r2SCAN gives a Cr-on-Ti substitution (Cr_Ti) in L12 TiRh3 (1 in 8) a ΔE_sub of 2.5 eV.

LDA predicts that a Ga-on-Sn substitution (Ga_Sn) in Cu2HgSnSSe3 (Cm) (1 in 4) (remark: doubtful: it includes the strain energy of another functional's geometry) has a ΔE_sub of -0.7 eV.

WC gives a Sb-on-Mg substitution (Sb_Mg) in Ba2MgH6 (Fm-3m) (1 in 8) (remark: doubtful: it includes the strain energy of another functional's geometry) a ΔE_sub of 4.8 eV.

WC predicts that a Ga-on-B substitution (Ga_B) (site 1 of 2) in β-tin(II) tetraborate (1 in 16) (remark: doubtful: it includes the strain energy of another functional's geometry) has a ΔE_sub of 3.1 eV.

SOGGA11 gives a Sb-on-Sn substitution (Sb_Sn) in NbNiSn (P6_3/mmc) (1 in 12) a ΔE_sub of 0.1 eV.

MACE-MPA-0 (machine-learned potential) predicts that a La-on-Ca substitution (La_Ca) (site 2 of 3) in SrCa6Mg2 (P4/mmm) (1 in 24) has a ΔE_sub of 0.3 eV.

OFR2 predicts that In substituting for Ag (10-fold site) in SrAg8Ga4 (P-1) (1 in 16) (remark: doubtful: it includes the strain energy of another functional's geometry) has a ΔE_sub of 0.2 eV.

r2SCAN gives a Pb-on-Sn substitution (Pb_Sn) (site 1 of 4) in Ba2Ga3Sn5 (C222) (1 in 15) a ΔE_sub of 0.1 eV.

r2SCAN gives an As-on-Si substitution (As_Si) (site 7 of 10) in SnGeSi10 (Pmm2) (1 in 20) a ΔE_sub of 0.5 eV.

PBEsol gives a Ba-on-Cs substitution (Ba_Cs) in Cs2PdH2 (I4/mmm) (1 in 10) a ΔE_sub of -0.6 eV.

PBEsol predicts that an In-on-Zn substitution (In_Zn) (next to 12 Zn) in PdZn7 (Fm-3m) (1 in 28) (remark: doubtful) has a ΔE_sub of 0.9 eV.

LDA gives an As-on-Ge substitution (As_Ge) (site 2 of 3) in IrGe4 (P3_121) (1 in 24) (remark: doubtful: it includes the strain energy of another functional's geometry) a ΔE_sub of -0.1 eV.

PBEsol predicts that a Lu-on-Y substitution (Lu_Y) (18-fold site) in YPd3AuB (P6/mmm) (1 in 6) has a ΔE_sub of 0.2 eV.

HSE06 predicts that a Sn-on-Bi substitution (Sn_Bi) (site 1 of 3) in HfZr3Bi4 (Pmmn) (1 in 16) has a ΔE_sub of 0.2 eV.

rVV10 gives S substituting for Se in AgSe2NbO7 (Cmcm) (1 in 8) a ΔE_sub of -0.8 eV.

MACE-MPA-0 (machine-learned potential) gives Pb substituting for Sn (6-fold site) in Sn3As2Se6 (P-3) (1 in 9) a ΔE_sub of -0.3 eV.